According to GGA-PBEsol, a (010) slab of ordered Ge0.5Si0.5O2 [No. 65] (film thickness 12.3 Å) has an electron affinity (EA) of 5.60 eV.